Simulation summary

Q: What does r²SCAN+rVV10 give for RbSmCdCl6 (P-31c) (remark: 4f levels left out)?
A: The E_above_hull is 55 meV atom⁻¹ and the ρ<sub>calc</sub> is 3.23 g/cm³.